First-principles data

| compound | symmetry | system | method | result |
|---|---|---|---|---|
| O6Si2Zr | C222 | biaxial ε∥ = +1.2%, (001) plane | r2SCAN meta-GGA | longest distance from Zr to its first shell of neighbours 1.956 Å; strain normal to the (001) plane -1.586 % |
| Zr3GeO8 | Pmmm | +1% uniaxial strain along [010] | r2SCAN meta-GGA | longest distance from Zr to its first shell of neighbours 2.169 Å; mean transverse strain -0.159 % |
| Bi2ZrWO8 | C2 | +1.2% biaxial strain in the (010) plane | DFT (PBEsol) | longest distance from Zr to its first shell of neighbours 2.279 Å; strain normal to the (010) plane -1.078 % |
| Hf3ZrO8 | Pmm2 | +1.5% biaxial strain in the (010) plane | DFT (PBEsol) | longest distance from Zr to its first shell of neighbours 2.081 Å; strain normal to the (010) plane -1.176 % |
| ordered Hf0.5Zr0.25Ti0.25S2 | P2/m | under uniaxial strain of +3% in the [010] direction | PBE+D3(BJ) | longest distance from Zr to its first shell of neighbours 2.562 Å; mean transverse strain -0.534 % |
| ordered Zr0.4Ti0.6N | C2/m | under uniaxial strain of -1.2% in the [001] direction | DFT (PBE) | longest distance from Zr to its first shell of neighbours 2.291 Å; mean transverse strain 0.337 % |
| Si4TaTi2Zr | Pmmm | biaxial ε∥ = -1.2%, (100) plane | DFT (PBEsol) | longest distance from Zr to its first shell of neighbours 2.913 Å; strain normal to the (100) plane 1.194 % |
| ordered Zr0.5Ti0.5Si2 | Amm2 | under an applied pressure of 4 GPa | DFT (PBEsol) | longest distance from Zr to its first shell of neighbours 2.960 Å; change in volume -2.758 % |